Sc-substituted polar orthorhombic ZrO2 with Sc on 12.5% of cation sites and 3.12% of the O sites vacant to compensate it, clamped to the polar phase's (001) plane at -2% biaxial strain, in its own lowest orientation, one quasi-random Zr28Sc4O62 cell
functional: r²SCAN+rVV10
ECN of Sc: 6.2
average first-shell bond length of Sc: 2.127 Å
ECN of Zr: 6.6
average first-shell bond length of Zr: 2.134 Å
ECN of O: 3.4
average first-shell bond length of O: 2.134 Å

Sc-substituted polar orthorhombic HfO2 with Sc on 12.5% of cation sites and 3.12% of the O sites vacant to compensate it, clamped to the polar phase's (001) plane at -2% biaxial strain, in its own lowest orientation, one quasi-random Hf28Sc4O62 cell
functional: r²SCAN+rVV10
ECN of Sc: 6.0
average first-shell bond length of Sc: 2.120 Å
ECN of Hf: 6.6
average first-shell bond length of Hf: 2.121 Å
ECN of O: 3.4
average first-shell bond length of O: 2.120 Å